DFT results

When lutetium niobium nitride (LuNbN2) (P6_3/mmc) is calculated with PET-OMAD-S (machine-learned potential), the frequency of the lowest Γ-point optical mode (negative values denote imaginary frequencies) is 84.37 cm^-1.

When beta-krypton(II) fluoride is calculated with r²SCAN+D3(BJ) (remark: without LO-TO splitting), the maximum zone-center phonon frequency (no LO-TO splitting) is 524 cm^-1.